Calculations on MgY2Zn2Cd2 in P-1 (P-1 order with 43% unlike pairs) with PET-OMat-S (machine-learned potential) yield a ΔEf of -0.3 eV atom⁻¹. With PBEsol, we obtain for BaHfBi₂O₈ in C2/m a ΔEf of -1.8 eV atom⁻¹. With OFR2, we obtain for SrMgAg2Ga2 in P-3m1 (remark: doubtful: it includes the strain energy of another functional's geometry) a ΔEf of -0.3 eV atom⁻¹. Calculations on TlAgMnSnI₆ in R3 with PET-OMat-S (machine-learned potential) yield a ΔEf of -0.5 eV atom⁻¹. With optB88-vdW, we obtain for Cu3GeTe2 in P63/mmc (remark: doubtful: it includes the strain energy of another functional's geometry) a ΔEf of 0.1 eV atom⁻¹. With PET-OMAD-S (machine-learned potential), we obtain for Ag5In4 in I4/mmm a ΔEf of 0.0 eV atom⁻¹. Calculations on Ga₂Hf₂O₇ in C2/m with HSE06 yield a ΔEf of -2.6 eV atom⁻¹. Calculations on MgAs₂O₆ in P-42₁m with PBEsol (remark: doubtful: two programs disagree under PBEsol) yield a ΔEf of -1.6 eV atom⁻¹. With mBEEF, we obtain for BaCa₂Sc₄O₉ in R-3m a ΔEf of -3.5 eV atom⁻¹. With PBEsol, we obtain for Ba₃SrZr₂S₄Te₄ in Amm2 a ΔEf of -1.7 eV atom⁻¹. Calculations on Sr₅Pt₂Sn in I4/mcm with r²SCAN yield a ΔEf of -0.8 eV atom⁻¹. Calculations on CrRu₂ZnN in P4/mmm with LDA (remark: doubtful: it includes the strain energy of another functional's geometry) yield a ΔEf of -0.2 eV atom⁻¹.